## BaSiCl6 [Fm-3m]
DFT (LDA) results
remark: doubtful
harmonic mean of the directional hole effective masses: 2.446 m₀

## Cs2CdSe2 [Ibam]
DFT-PBEsol results
enthalpy of formation: -1.0 eV atom⁻¹